K3AlAs2 (P-1)
functional: HSE06
computed E_gap: 1.16 eV

Pd8Sn2Bi (Immm)
functional: r2SCAN
palladium 4d density of states at the Fermi energy per eV per palladium atom: 0.26
tin 5s density of states at the Fermi energy per eV per tin atom: 0.076
tin 5p density of states at the Fermi energy per eV per tin atom: 0.35
bismuth 6s density of states at the Fermi energy per eV per bismuth atom: 0.068
bismuth 6p density of states at the Fermi energy per eV per bismuth atom: 0.63

K4CrO4 (P-1)
functional: r2SCAN+U
magnetic moment: 0.22 μB/atom

TaOBr2Cl (C2/m)
functional: r2SCAN+rVV10
energy above hull (E_hull): 2 meV per atom
cohesive energy (E_coh): 4.89 eV per atom
crystal density: 5.27 g/cm³
formation energy per atom including spin-orbit coupling: -1.790 eV per atom

Hf2V3Ge (P6_3/mmc)
functional: r2SCAN
absolute value of eQV_zz/h at the vanadium nucleus: 4.57 MHz
highest-frequency V NQR line: 0.959 MHz
Vzz(Ge): -8.14 ×10²¹ V/m²
ηQ(Ge): 0.07
absolute value of eQV_zz/h at the germanium nucleus: 38.6 MHz
highest-frequency Ge NQR line: 6.43 MHz

C3H10Cl2N2Pd (Pbcm)
functional: r2SCAN+rVV10
energy offset between the first and second valence bands: 0.00 eV

ZnInAl (Pm)
functional: r2SCAN
DOS at the Fermi level: 0.30 per eV per atom

WSI (F-43m)
functional: r2SCAN
energy above hull (E_hull): 76 meV per atom
cohesive energy (E_coh): 4.57 eV per atom
crystal density: 8.00 g/cm³
formation energy per atom including spin-orbit coupling: -0.477 eV per atom

In3Se (R-3m)
functional: r2SCAN+rVV10
DOS at the Fermi level: 0.35 per eV per atom

Ag2Au4Zn (Cmmm)
functional: r2SCAN
plasma energy: 7.65 eV
rms Fermi velocity ⟨v_F²⟩^(1/2): 12.2 ×10⁵ m/s
electrical resistivity times electron MFP: 10.6 ×10⁻¹⁶ Ω m²
plasma frequency along the direction where it is lowest: 6.76 eV
maximum Drude plasma frequency: 8.25 eV
product of bulk resistivity and mean free path (ρ0λ) along the optimal axis: 9.23 ×10⁻¹⁶ Ω m²

Tl2Sc2SnSe6 (C2/m)
functional: r2SCAN+rVV10
per-atom electron population of the occupied Tl(6s) states: 1.9
barycentre of the filled part of the Tl 6s band referenced to the valence band edge Ev: -4.76 eV
per-atom electron population of the occupied Tl(6p) states: 0.9
per-atom electron population of the occupied Sc(3d) states: 1.6
per-atom electron population of the occupied Sn(5s) states: 1.2
barycentre of the filled part of the Sn 5s band referenced to the valence band edge Ev: -8.12 eV

CaYMo2O8 (I-4)
functional: r2SCAN+U
TN: 3.3 K
molecular-field ordering temperature: 7.0 K
TCW: -4.3 K

Y2Rh2Ir3B4 (Fmmm)
functional: r2SCAN
mean Bader effective charge QB of Y: 1.80 e
mean Bader effective charge QB of Rh: -0.33 e
mean Bader effective charge QB of Ir: -1.00 e
mean Bader effective charge QB of B: 0.01 e

Tl2RuBr6 (C2/m)
functional: r2SCAN+rVV10
me* (4° from a*): 3.7 mₑ
electron effective mass along [010]: 4.8 mₑ
electron effective mass in a direction tilted 4 degrees from the c axis: 6.0 mₑ

Y15HfO24 (C2)
functional: r2SCAN
per-atom electron population of the occupied Y(4d) states: 1.2
Y 4d-band center vs. EF (occupied states): -6.42 eV
per-atom electron population of the occupied Hf(5d) states: 1.7
Hf 5d-band center vs. EF (occupied states): -7.18 eV
per-atom electron population of the occupied O(2p) states: 4.9
O 2p-band center vs. EF (occupied states): -5.95 eV

Hf4Zr3Ti (Pmm2)
functional: r2SCAN
CIE L*: 81
redness (a*): -1
b* value: 4
colour coordinate C* (CIELAB): 4